aluminium nitride (AlN), (Zn_Al–Y_Al) defect complex, charge state +1, total spin 1, approximate point group C1 by r2SCAN on HSE06 geometries → total spin-up minus spin-down population of the Al atoms 0.00 electrons, total spin-up minus spin-down population of the N atoms 1.87 electrons, total spin-up minus spin-down population of the Y atoms 0.04 electrons, total spin-up minus spin-down population of the Zn atoms 0.09 electrons
alpha-Al2O3 (R-3c), La on Al's site next to Mg on Al's site, charge 0, spin 1/2, about C1 symmetry by DD-PBE0 on HSE06 geometries → total spin-up minus spin-down population of the Al atoms -0.01 electrons, total spin-up minus spin-down population of the La atoms 0.03 electrons, total spin-up minus spin-down population of the Mg atoms -0.01 electrons, total spin-up minus spin-down population of the O atoms 0.98 electrons